orthorhombic Ni₃PtZn₄ (Pmmm) by r2SCAN => electrical resistivity at 300 K 4.5 μΩ-cm